N diffusion along the (10-11)[1-210] symmetric tilt grain boundary in hcp Ti was studied in PBEsol (remark: the same calculation in r2SCAN missed its lab check), where its activation energy including any defect formation (along [1-210]) equals 2.06 eV, its activation energy including any defect formation (along [10-1-2]) equals 2.36 eV, its activation energy in the easiest direction minus the bulk's equals -0.32 eV and its activation energy in the easiest direction minus the bulk's, plus the segregation energy equals -0.36 eV.

Within LAK on r²SCAN geometries, an O atom (bonded to 2 In and 2 Zn; 3.60 Å from the defect) at interstitial H (charge +1; as a hydroxyl; nearest metals Zn at 2.2 Å, In at 2.5 Å, Zn at 2.5 Å, In at 2.5 Å and In at 2.6 Å) in amorphous In-Ga-Zn-O (In:Ga:Zn = 5:1:6) (remark: such values missed their lab check; a learned potential made the glass) is found to have a quadrupole coupling C_Q of ¹⁷O of 3.14 MHz.

Within r²SCAN+rVV10, the band of the O-H stretch of hydrogen-bonded OH bonded to Si (one mode per cell) at the reacting site before the step O-MoCl4* + H2O → O-MoCl3(OH)* + HCl (earlier: MoCl5 binds at O-H and loses Cl as HCl) on (101)-oriented alpha-cristobalite SiO<sub>2</sub> with 4.9 Q3 Si-OH surface sites per nm² (1.6 nm² surface cell) (remark: not checked against measurements) is found to have an infrared intensity (per cell, field normal to the surface) of 120 km/mol.

Within r²SCAN, an O atom (bonded to 1 Ga and 3 Zn; 3.15 Å from the defect) at an O vacancy (charge +2; the missing O was bonded to 2 Ga and 1 Zn; nearest metals Ga at 1.9 Å, Zn at 2.3 Å, Ga at 2.6 Å, Zn at 3.2 Å and Zn at 3.2 Å) in amorphous In-Ga-Zn-O (In:Ga:Zn = 1:2:1) (remark: such values missed their lab check; a learned potential made the glass; the sign means little, as η is near 1) is found to have a quadrupole coupling C_Q of ¹⁷O of -2.69 MHz and a field-gradient asymmetry η of 0.91.

Within PBEsol on HSE06 geometries, a sulfur–nitrogen defect pair (S<sub>As</sub>–N<sub>As</sub>) in cubic gallium(III) arsenide (charge 0, spin 1/2, about Cs symmetry, nucleus: Ga with 4 As at 2.45 to 2.47 Å, 4.36 Å from the atom with the most spin, mean of 2 alike) (remark: this charge is never the stable one; probably depends on the cell's size) is found to have a net spin on the atom (in its Voronoi cell) of 0.013 electrons.

The reaction Si-O + NH3 → Si-NH2 + H-O of one molecule with one Si-O bond in borosilicate glass with an atomic ratio B:Si = 4:15 (modeled as Si<sub>30</sub>B<sub>8</sub>O<sub>72</sub>) (typical-bond average, N = 3) was studied in r²SCAN on r²SCAN+rVV10 geometries (remark: barely checked against measurements; the glass is a bond-switching model; probably about 0.2 eV too low, to judge by coupled cluster on molecules), where its transition-state energy (relative to the free gas and the empty glass) equals 1.76 eV.

A hydrogen–aluminum defect pair (H<sub>i</sub>–Al<sub>Ge</sub>) in alpha-quartz germanium oxide (charge +1, spin 1/2, about C1 symmetry, nucleus: Ge with 4 O at 1.72 to 1.83 Å, 1.83 Å from the atom with the most spin) was studied in HSE06 (remark: HSE06, which gave the structure, may spread the hole too far; the isotropic part lacks core polarization), where its principal ⁷³Ge hyperfine value (smallest in size) equals 11.5 MHz, its principal ⁷³Ge hyperfine value (middle in size) equals 12.0 MHz and its principal ⁷³Ge hyperfine value (largest in size) equals 12.8 MHz.

C on O's site next to Ga on Zr's site in monoclinic ZrO2 in P21/c (charge +1, at a 3-fold site of O, C1 symmetry) was studied in r²SCAN (remark: the structure may be metastable in r2SCAN), where its mean distance from C to 2 O neighbours (for the defect's C) equals 1.432 Å and its net spin moment equals 0 μB.

Within HSE06-D3(BJ)//r²SCAN+rVV10, the reaction Ca(Me2amd)* + F* → Ca vacancy + CaF(Me2amd)(g) (Me2amd = N,N'-dimethylacetamidinate) at a top Ca atom (originally bonded to 7 F) on CaF<sub>2</sub>(111) (1.52 nm² supercell) (remark: not checked against measurements) is found to have a desorption energy of the etch product of 5.48 eV.

Within optB86b-vdW on r²SCAN geometries, Sc migration by the vacancy mechanism in RuAl in Pm-3m (starting from Sc on Ru's site and a vacancy of Ru, whose lowest pair has Sc moved to Al's site) (remark: not checked against measurements; the host rearranges differently round the pair and the lone vacancy) is found to have a solute-vacancy binding energy (positive if they attract) of 0.11 eV.

the reaction 3 MoO2Cl2(g) + 2 (CH3)2NNH2(g) → Mo(s) + 2 MoOCl3(g) + 4 CO(g) + 8 H2(g) + 2 N2(g) was studied in optB88-vdW//rev-vdW-DF2 (remark: this method missed its lab check, putting depositions too far uphill), where its electronic reaction energy equals 7.88 eV, its reaction free energy with each gas at 1 bar (200 °C) equals -1.34 eV, its reaction free energy with each gas at 1 bar (300 °C) equals -2.86 eV and its reaction free energy with each gas at 1 bar (400 °C) equals -4.40 eV.

Within PBEsol on r²SCAN geometries, the recoil ejection of Co from the surface of clean (0001)-oriented cobalt surface (Co in the outermost position with 9 Co–Co bonds to the surface, given a kick 25° off the outward normal in a randomly chosen open azimuth, supercell area 0.63 nm², 0 K) (remark: the same calculation in r2SCAN missed its lab check on differences between elements' cohesive energies) is found to have a frozen-atom removal energy (to take neutral Co far away with every atom frozen) of 7.31 eV.

Within r²SCAN, Al on Y's site next to N on O's site in cubic Y2O3 in Ia-3 (charge +3, on the Y site with 6 O at 2.25 to 2.33 Å) (remark: such values missed their lab check, which had only other elements) is found to have an initial-state Y 3d binding-energy shift from the perfect crystal (one atom 4.4 Å from the defect's centre) of 0.81 eV.

Within r²SCAN, a silicon–silicon defect pair (Si<sub>Hf</sub>–Si<sub>Hf</sub>) in hafnium orthosilicate in I4<sub>1</sub>/amd, No. 141 (charge +2, C1 symmetry, atom: one of the defect's two Si, with 4 O as neighbours) (remark: further local modes may be missing) is found to have a single-atom (Einstein) wavenumber (stiffest axis, with all other atoms held) of 801 cm-1, a single-atom (Einstein) wavenumber (middle axis, with all other atoms held) of 625 cm-1 and a single-atom (Einstein) wavenumber (softest axis, with all other atoms held) of 508 cm-1.

Ru at the Σ5 (310)[001] symmetric tilt grain boundary in bcc W (substituting for W, 3.15 solute atoms per nm²) was studied in PBEsol with spin–orbit coupling + Landauer transport (remark: the same calculation in r2SCAN missed its lab check on pure metals' clean boundaries; may not be converged), where its specific resistance added to the clean boundary's equals 0.030 fΩ m², its specific resistance equals 1.27 fΩ m², its mean electron reflection probability equals 50.5 % and its Landauer conductance per area equals 0.3990 ×10¹⁵ S/m².

The reaction O-H* + InMe3 → O-InMe2* + CH4 (first ligand exchange) on mixed OH- and H-terminated Ge(100)-(2×1), one of each on every dimer, OH all on one side of the dimer row (1.28 nm² supercell) was studied in HSE06-D3(BJ)//r²SCAN+rVV10 (remark: not checked against measurements), where its adsorption energy before reaction (negative if bound) equals -1.07 eV, its reaction energy (from the separated reactants to the separated products) equals -1.67 eV, its reaction energy (from the separated reactants to the adsorbed products, before desorption) equals -1.88 eV and its desorption energy of the gaseous product equals 0.22 eV.

Within r²SCAN, an In atom (neighbours O at 2.06, 2.07, 2.29 and 2.39 Å; H at 1.72 Å; nearest metal In at 3.17 Å; 1.72 Å from the defect) at an O vacancy holding two H (charge 0; as two H on metals; the missing O was bonded to 2 In and 1 Ga; nearest metals Ga at 1.9 Å, In at 2.0 Å, In at 2.1 Å, In at 3.4 Å and In at 3.8 Å) in amorphous InGaO_x (In/Ga = 2/1) (remark: such values missed their lab check, which had only other elements; a learned potential made the glass; the structure isn't a minimum in HSE06; includes a lasting rearrangement of the glass) is found to have a quadrupole coupling C_Q of ¹¹⁵In of -422 MHz and a field-gradient asymmetry η of 0.69.

A magnesium–boron defect pair (Mg<sub>Al</sub>–B<sub>Al</sub>) in w-aluminium nitride (charge 0, spin 1/2, about Cs symmetry, nucleus: Al with 4 N at 1.89 to 1.90 Å, 4.6 Å from the atom with the most spin, mean of 2 alike) was studied in HSE06 (remark: the isotropic part lacks core polarization), where its principal ²⁷Al hyperfine value (smallest in size) equals 2.41 MHz, its principal ²⁷Al hyperfine value (middle in size) equals 2.44 MHz and its principal ²⁷Al hyperfine value (largest in size) equals 5.78 MHz.

Within r²SCAN+rVV10, P21/c Hf<sub>0.25</sub>Zr<sub>0.75</sub>O<sub>2</sub> with 6.25% of the cations replaced by Gd, charge-balanced by O vacancies at 1.56% site concentration (fully relaxed Zr<sub>23</sub>Hf<sub>7</sub>Gd<sub>2</sub>O<sub>63</sub> supercell, one special quasi-random structure) is found to have a mean Born effective charge of Gd of 3.97 e, a mean Born effective charge of Zr of 5.26 e, a mean Born effective charge of Hf of 5.13 e and a mean Born effective charge of O of -2.62 e.

Within rev-vdW-DF2, the reaction SiHCl3* → SiHCl2* + Cl* on Si-terminated tetragonal MoSi2(112) precovered with 2.4 (CH3)3CN per nm² (1.65 nm² cell) (remark: this method missed its lab check on clean surfaces' barriers; the layer rearranges into a higher form than its reference, and a lower one may exist; the barrier may be too low, as DFT didn't follow the whole path) is found to have a reverse activation barrier from the separately adsorbed products of 2.35 eV.

Within r²SCAN, Co diffusion along the Σ13 (431)[-111] symmetric tilt grain boundary in fcc Cu (remark: this method missed its lab check; may depend on the cell's width) is found to have a migration barrier of the Co interstitial or interstitialcy (along [-111]) of 1.36 eV and a migration barrier of the Co interstitial or interstitialcy (along [2-57]) of 1.36 eV.

Within HSE06 on r²SCAN geometries, an In atom (bonded to 6 O at 2.10 to 2.28 Å) in amorphous InZnO_x (In/Zn = 2/1) (sample 6, generated by quenching, no defect introduced) (remark: such values missed their lab check, which had only other elements; a learned potential made the glass) is found to have a quadrupole coupling C_Q of ¹¹⁵In of 93 MHz.

A C atom (in CH3; bonded to 3 H, and to Si of the surface) of reacted InMe3 (split into CH3In (on Ge and Si), CH3 (on Ge) and CH3 (on Si)) on bare Si<sub>0.5</sub>Ge<sub>0.5</sub>(100) in the p(2×2) buckled-dimer reconstruction (coverage = 0.82/nm2) was studied in r²SCAN ΔSCF on r²SCAN+rVV10 geometries (remark: its lab check passed, but had no case like this; one random arrangement of the alloy; other products may be lower), where its core-level C 1s binding energy (from the vacuum level of the adsorbate-free surface, calibrated to one measured line) equals 288.89 eV.

the aqueous-phase H<sub>3</sub>PO<sub>4</sub> attack that cleaves the Zr–O bond of the Zr-silicate model cluster ZrF<sub>3</sub>-OSi(OH)<sub>3</sub> (microsolvated by 3 additional H2O, etchant at 1 M, associative route (new group binds the metal first), not the lowest identified) was studied in PBE0-D3(BJ)/SMD//B3LYP-D4 (remark: this method missed its lab check; the metal has fewer neighbors than in many solids, so may react far more easily than its film; the metal may hold too few waters; ωB97M-V's barriers on metals are below measured ones; forms with a further bridge, which can be much lower, were left out), where its Gibbs energy barrier at 25 °C (largest rise from the reactants or any minimum reached first) equals 36.2 kJ/mol.

Within r²SCAN+rVV10 on r²SCAN geometries, cleavage on the (100) plane of Cu3Sn in Pmmn (D0a structure, axes b < c < a, with a stepped cut in a cell of 4.28 × 9.56 Å) (remark: not checked against measurements) is found to have a relaxed work of separation (both faces together, for the lowest structure found in r2SCAN) of 2.74 J/m².

An ordered monolayer of the carboxylic acid C13H10O2 (R-COOH → RCOO* + ½ H2, R = biphenyl-4-yl) on unmodified NiAl (110) surface was studied in r²SCAN+rVV10 on rev-vdW-DF2 geometries (remark: this kind of calculation missed its lab check), where its packing density with the lowest energy per molecule (out of 3.46 and 4.33) equals 4.33 molecules/nm².

Within r²SCAN+rVV10 on rescaled r²SCAN geometries, the V_C–B complex in vanadium aluminium carbide in P6<sub>3</sub>/mmc, No. 194 (B coordinated by 6 V, vacancy formation energy included, referenced to α-rhombohedral B and elemental C) (remark: not checked against measurements) is found to have a solution energy (without zero-point energy) of 0.79 eV.

One Ar atom in amorphous hydrogenated silicon with 10 at.% hydrogen content (simulated as H<sub>12</sub>Si<sub>108</sub>) (at one cell's bottleneck, in a ring of 11 Si atoms, centred 2.18 Å from the nearest atom of the undisturbed glass, closest contact Ar to Si 2.61 Å) was studied in r²SCAN+rVV10 (remark: not checked against measurements; a learned potential made the glass), where its barrier to permeation (highest point of the easiest path through the glass, relative to the free gas) equals 5.26 eV, its barrier to diffusion (highest point of the easiest path through the glass, relative to the lowest site) equals 5.18 eV and its zero-point correction to the barrier to permeation equals 0.03 eV.

Within rev-vdW-DF2, an ordered monolayer of the phosphonic acid C11H26NO3P (R-PO(OH)2 → RPO3H* + ½ H2, R = 11-aminoundecyl) on unmodified TiN (100) surface (molecules packed at 3.2 per nm², 2 to a cell) (remark: not checked against measurements) is found to have a reaction energy per molecule (from the uncoated surface and the gas, negative if favourable) of -3.91 eV, a reaction energy per area (from the uncoated surface and the gas, negative if favourable) of -12.5 eV/nm² and a work function of the uncoated surface of 3.18 eV.

Within r²SCAN, a Ga atom (bonded to 4 O; 3.57 Å from the defect) at interstitial H (charge -1; as H on metal; nearest metals Ga at 1.7 Å, In at 2.1 Å, Ga at 2.5 Å, Ga at 3.1 Å and Ga at 3.4 Å) in amorphous In-Ga oxide (In:Ga = 1:2) (remark: such values missed their lab check; a learned potential made the glass; usually not the lowest form at this charge) is found to have a quadrupole coupling C_Q of ⁷¹Ga of 20.8 MHz and a field-gradient asymmetry η of 0.44.

interstitial O near the interface of amorphous Al2O3 on amorphous In3GaZn2O8 (1.5 Å into the amorphous Al2O3 from interface 2, bonded to 2 O at charge +2, bonded to 2 Al + 1 Ga at charge -2) was studied in HSE06 (remark: one site in one model; its depth differs with its charge; this method missed its lab check; includes rebonding), where its vertical level above valence band of amorphous In3GaZn2O8 (charge +1 to 0) equals 2.85 eV, its relaxation energy after the vertical transition (charge +1 to 0) equals 1.98 eV and its mass-weighted displacement ΔQ between the charge states (+1/0) equals 19.0 amu^½ Å.

A phosphorus–germanium defect pair (P<sub>Si</sub>–Ge<sub>Si</sub>) in β-trisilicon tetranitride (total magnetic moment 0 μB for q = +1 and 1 μB for q = 0) was studied in HISS (remark: one charge is never the lowest (negative U)), where its mass-weighted displacement ΔQ between the charge states (+1/0) equals 2.45 amu^½ Å and its largest displacement of an atom between the charge states (+1/0) equals 0.23 Å.